Simulation summary

B2GP-PLYP-D3(BJ)//ωB97X-D3(BJ) gives the gas-phase dissociative electron attachment e⁻ + CH2=CF → CF⁻ + CH2 (parent molecule: 1-fluorovinyl radical) (remark: not checked against measurements) a 0 K thermochemical limit for the reaction of 4.86 eV.